Simulation summary

formula & symmetry & system & method & result \\
\hline
NaSmSe$_{2}$ (sodium samarium selenide) & R-3m, No. 166 & - & a thermal average over PBEsol's bands (fitted to HSE06's) & n-type conductivity effective mass from HSE06 bands 0.476 m0; HSE06 hole conductivity mass m*$_{cond}$ 1.053 m0 \\
TlLaCd$_{2}$Se$_{4}$ (thallium lanthanum cadmium selenide) & P-3m1, No. 164 & carriers: electrons & a thermal average over PBEsol's bands (fitted to HSE06's) & n-type conductivity effective mass from HSE06 bands 0.179 m0 \\
KNbTe$_{2}$ (potassium niobium telluride) & P6$_{3}$/mmc, No. 194 & carriers: electrons & a thermal average over PBEsol's bands (fitted to HSE06's, with spin-orbit coupling) & n-type conductivity effective mass from HSE06 bands 0.714 m0 \\
TlSmSe$_{2}$ (thallium samarium selenide) & R-3m, No. 166 & carriers: both & a thermal average over PBEsol's bands (fitted to HSE06's) & n-type conductivity effective mass from HSE06 bands 0.925 m0; HSE06 hole conductivity mass m*$_{cond}$ 0.265 m0 \\
CsLuO$_{2}$ (cesium lutetium oxide) & P6$_{3}$/mmc, No. 194 & carriers: electrons & a thermal average over PBEsol's bands (fitted to HSE06's) & n-type conductivity effective mass from HSE06 bands 0.453 m0 \\
CsScO$_{2}$ (cesium scandium oxide) & P6$_{3}$/mmc, No. 194 & carriers: electrons & a thermal average over PBEsol's bands (fitted to HSE06's) & n-type conductivity effective mass from HSE06 bands 0.442 m0 \\